{"formula": "aqueous oxidation of the Si-Si bond of Si(OH)3-SiH2CH3 (a cluster model of carbon-doped silicon) by peracetic acid", "case": "3 further explicit waters, etchant at 1 mol/L, multistep oxidation", "xc": "r2SCAN-D4/SMD//B3LYP-D4", "remark": "this method missed its lab check; the change with temperature is unreliable", "log10 of the Eyring rate constant per bond (s⁻¹) at 80 °C and 1 M etchant": 1.8}
{"formula": "In-P bond oxidation in an aqueous medium with H2O2 as the oxidizing agent (InP represented by an In(OH)2(H2O)-PH2 cluster)", "case": "2 further explicit waters, etchant at 1 mol/L, multistep oxidation", "xc": "ωB97M-V/C-PCM//B3LYP-D4", "remark": "this method missed its lab check; the change with temperature is unreliable; B3LYP-D4 and ωB97M-V disagree, so the saddle may be misplaced; probably too high, as this functional overestimates saddles with a long O-O bond; the metal has fewer neighbors than in many solids, so may react far more easily than its film; the metal may hold too few waters; ωB97M-V's barriers on metals are below measured ones", "log10 of the Eyring rate constant per bond (s⁻¹) at 80 °C and 1 M etchant": -5.8}
{"formula": "Ge-H cleavage step GeH3-H + HF + H3O⁺ in water", "case": "3 further explicit waters, etchant at 1 mol/L, its parts already together, direct path with no adduct", "xc": "LC-ωPBE-D3(BJ)/SMD//B3LYP-D4", "remark": "this method missed its lab check; the change with temperature is unreliable; ωB97M-V's barriers for Ge and SiGe are far above those from measured etch rates", "log10 of the reaction rate per bond in 1/s from the Eyring equation at 80 °C with the preassociated etchant complex at 1 M": -8.6}
{"formula": "breaking of the silicon-silicon bond in Si(OH)3-SiH(SiH3)2 (a molecular model of silicon) by the OH⁻ ion in water", "case": "3 further explicit waters, etchant at 1 mol/L, associative path", "xc": "r2SCAN-D4/SMD//B3LYP-D4", "remark": "this method missed its lab check; the change with temperature is unreliable", "log10 of the Eyring rate constant per bond (s⁻¹) at 80 °C and 1 M etchant": 4.6}
{"formula": "aqueous-phase scission of the germanium–silicon bond in GeH2(SiH3)-SiH3 (a molecular model for SiGe) by the HF2⁻ ion", "case": "6 further explicit waters, etchant at 1 mol/L, direct path with no adduct", "xc": "LC-ωPBE-D3(BJ)/SMD//B3LYP-D4", "remark": "this method missed its lab check; the change with temperature is unreliable; ωB97M-V's barriers for Ge and SiGe are far above those from measured etch rates", "log10 of the Eyring rate constant per bond (s⁻¹) at 80 °C and 1 M etchant": -13.7}
{"formula": "oxidation of the Si-C bond of the cluster Si(OH)2F-CH2SiH3, modelling SiC or SiCO, by aqueous CH₃COOOH", "case": "3 further explicit waters, etchant at 1 mol/L, multistep oxidation", "xc": "ωB97M-V/C-PCM//B3LYP-D4", "remark": "this method missed its lab check; the change with temperature is unreliable; probably too high, as this functional overestimates saddles with a long O-O bond", "log10 of the Eyring rate constant per bond (s⁻¹) at 80 °C and 1 M etchant": -12.2}
{"formula": "cleavage of the Ti–O bond by HF in water for the Ti(OH)3-OTi(OH)3 cluster model of TiO2", "case": "3 further explicit waters, etchant at 1 mol/L, a path on which the metal first binds the new group", "xc": "PBE0-D3(BJ)/SMD//B3LYP-D4", "remark": "this method missed its lab check; the change with temperature is unreliable; the metal has fewer neighbors than in many solids, so may react far more easily than its film; the metal may hold too few waters; ωB97M-V's barriers on metals are below measured ones; forms with a further bridge, which can be much lower, were left out", "log10 of the Eyring rate constant per bond (s⁻¹) at 80 °C and 1 M etchant": 4.9}
{"formula": "the aqueous cleavage of the Si-H bond of SiH(NH2)2-H (a cluster model of hydrogen-rich nitride or polysilazane) by OH⁻", "case": "3 further explicit waters, etchant at 1 mol/L, associative path", "xc": "r2SCAN-D4/SMD//B3LYP-D4", "remark": "this method missed its lab check; the change with temperature is unreliable", "log10 of the Eyring rate constant per bond (s⁻¹) at 80 °C and 1 M etchant": 3.9}
{"formula": "cleavage of the Si–N bond by HF in water for the Si(OH)3-N(CH3)SiH3 cluster model of SiCN", "case": "3 further explicit waters, etchant at 1 mol/L, associative path", "xc": "ωB97M-V/C-PCM//B3LYP-D4", "remark": "this method missed its lab check; the change with temperature is unreliable; ωB97M-V's Si-N barriers are far below those from measured etch rates", "log10 of the Eyring rate constant per bond (s⁻¹) at 80 °C and 1 M etchant": 5.7}
{"formula": "H3O⁺-assisted aqueous reaction of HF with the low-k SiOCH model cluster Si(OH)2F-CH3 that breaks the Si–C bond", "case": "3 further explicit waters, etchant at 1 mol/L, its parts already together, associative path", "xc": "PBE0-D3(BJ)/SMD//B3LYP-D4", "remark": "this method missed its lab check; the change with temperature is unreliable", "log10 of the reaction rate per bond in 1/s from the Eyring equation at 80 °C with the preassociated etchant complex at 1 M": -10.9}
{"formula": "the aqueous cleavage of the Hf-O bond of HfF3-OHf(OH)3 (a cluster model of HfO2) by acid hydrolysis with H3O⁺", "case": "3 further explicit waters, etchant at 1 mol/L, hydrolysis", "xc": "PBE0-D3(BJ)/SMD//B3LYP-D4", "remark": "this method missed its lab check; the change with temperature is unreliable; the metal has fewer neighbors than in many solids, so may react far more easily than its film; the metal may hold too few waters; ωB97M-V's barriers on metals are below measured ones; forms with a further bridge, which can be much lower, were left out", "log10 of the Eyring rate constant per bond (s⁻¹) at 80 °C and 1 M etchant": 3.2, "log10 of the Eyring rate constant per bond (s⁻¹) at 160 °C and 1 M etchant": 5.0}
{"formula": "the aqueous cleavage of the Ge-Ge bond of GeH2(GeH3)-GeH3 (a cluster model of germanium) by OH⁻", "case": "2 further explicit waters, etchant at 1 mol/L, direct path with no adduct", "xc": "r2SCAN-D4/SMD//B3LYP-D4", "remark": "this method missed its lab check; the change with temperature is unreliable; ωB97M-V's barriers for Ge and SiGe are far above those from measured etch rates", "log10 of the Eyring rate constant per bond (s⁻¹) at 80 °C and 1 M etchant": -0.7}
{"formula": "aqueous-phase scission of the silicon–germanium bond in SiH2(OH)-GeH3 (a molecular model for SiGe) by the NH2O⁻ ion", "case": "3 further explicit waters, etchant at 1 mol/L, associative path", "xc": "ωB97M-V/C-PCM//B3LYP-D4", "remark": "this method missed its lab check; the change with temperature is unreliable; ωB97M-V's barriers for Ge and SiGe are far above those from measured etch rates", "log10 of the Eyring rate constant per bond (s⁻¹) at 80 °C and 1 M etchant": 7.1}
{"formula": "aqueous-phase scission of the silicon–germanium bond in Si(OH)3-GeH3 (a molecular model for SiGe) by the NH2O⁻ ion", "case": "3 further explicit waters, etchant at 1 mol/L, associative path", "xc": "ωB97M-V/C-PCM//B3LYP-D4", "remark": "this method missed its lab check; the change with temperature is unreliable; ωB97M-V's barriers for Ge and SiGe are far above those from measured etch rates", "log10 of the Eyring rate constant per bond (s⁻¹) at 80 °C and 1 M etchant": 5.9}
{"formula": "cleavage of the Cd–Te bond by HF in water for the Cd(OH)(H2O)2-TeH cluster model of CdTe", "case": "3 further explicit waters, etchant at 1 mol/L, a path on which the metal first binds the new group", "xc": "r2SCAN-D4/SMD//B3LYP-D4", "remark": "this method missed its lab check; the change with temperature is unreliable; the metal has fewer neighbors than in many solids, so may react far more easily than its film; the metal may hold too few waters; ωB97M-V's barriers on metals are below measured ones", "log10 of the Eyring rate constant per bond (s⁻¹) at 80 °C and 1 M etchant": 2.6}
{"formula": "the aqueous cleavage of the Ga-N bond of Ga(NH2)2(NH3)-NHGa(NH2)2(NH3) (a cluster model of GaN) by HF with H3O⁺", "case": "3 further explicit waters, etchant at 1 mol/L, its parts already together, a path on which the metal first binds the new group", "xc": "ωB97M-V/C-PCM//B3LYP-D4", "remark": "this method missed its lab check; the change with temperature is unreliable; the metal has fewer neighbors than in many solids, so may react far more easily than its film; the metal may hold too few waters; ωB97M-V's barriers on metals are below measured ones; forms with a further bridge, which can be much lower, were left out", "log10 of the reaction rate per bond in 1/s from the Eyring equation at 80 °C with the preassociated etchant complex at 1 M": 2.6}